## BiFeInTe₄ [P1̄, no. 2]
r2SCAN+rVV10 results
mean atomic volume: 31.8 Å³/atom

## NiAlAsSe [Pmmn, no. 59]
r2SCAN+rVV10 results
heat of formation: -0.41 eV atom⁻¹

## Cs₂FeVSe₄ [P4₂22, no. 93], (0 0 1) surface plane
r2SCAN+rVV10 results
remark: may be polar
surface energy per unit area: 0.79 J/m^2

## Zr₃Si [P4₂/n, no. 86], spin-paired calculation
DFT (r2SCAN) results
calculated E_gap: 0.00 eV
observed: Zr3Si (Ti3P type, P42/n): band gap = 0 eV (a metal, no gap)

## Ni₂Pd₃ [I4/mmm, no. 139]
DFT (r2SCAN) results
net spin moment: 0.58 Bohr magnetons per atom

## SrOs2As2 [I4/mmm]
DFT (r2SCAN) results
mean atomic volume: 20.2 Å³/atom

## Ru₂Cu₃ [P3̄m1, no. 164]
DFT (r2SCAN) results
heat of formation: 0.05 eV atom⁻¹

## Cu₂ZnMn(AsO₄)₂ [P2₁/m, no. 11]
r2SCAN+U results
calculated density: 5.21 g/cm3
decomposition energy ΔEd (compound minus competing phases): 66 meV per atom

## Ba2NiSeO6 [P63mc]
hybrid DFT (HSE06) results
largest atomic magnetic moment: 1.68 μB
net magnetization: 0.00 T

## IrTaNbO7 [Cc]
r2SCAN+rVV10 results
calculated density: 8.40 g/cm3
decomposition energy ΔEd (compound minus competing phases): 50 meV per atom
cohesive energy (E_coh): 6.63 eV atom⁻¹
total density of states (TDOS) at EF: 0.08 per eV per atom

## Na₂WS₄ [Fd3̄m, no. 227], (1 0 0) surface plane
DFT (r2SCAN) results
valence band maximum below the vacuum level: 6.33 eV

## La₂I₃Br₂ [P2₁/m, no. 11]
r2SCAN+D4 results
remark: the magnetic order is undecided
largest atomic magnetic moment: 0.19 μB
net magnetization: 0.00 T
lowest energy among non-FM spin configurations, referenced to FM: -1 meV per magnetic atom